compound; space group; method; result
RbBa2Ta3O10; P4/mmm; r²SCAN; "volumetric mass density 7.17 g/cm^3; decomposition energy ΔEd (compound minus competing phases) 3 meV per atom; energy of cohesion 6.73 eV atom⁻¹"
PaO2Cl; Cmcm; r2SCAN+rVV10; volume 19.5 Å³ per atom
ZnBeS2; Pna21; GGA-PBE; "volumetric mass density 3.36 g/cm^3; decomposition energy ΔEd (compound minus competing phases) 16 meV per atom; energy of cohesion 3.67 eV atom⁻¹"
Al3SbSe4; C2/m; r2SCAN+rVV10; "volumetric mass density 3.95 g/cm^3; decomposition energy ΔEd (compound minus competing phases) 30 meV per atom; energy of cohesion 3.92 eV atom⁻¹"
CsLiZn3Se4; R3m; HSE; theoretical electronic band gap 2.19 eV
KAgBi2O4; C2/m; HSE; theoretical electronic band gap 3.05 eV
SrSb2; P2_1/m; r2SCAN+rVV10; "shear modulus 21 GPa; tensile modulus 53 GPa"
Ta3Ga2; P4/mbm; r²SCAN; volume 16.4 Å³ per atom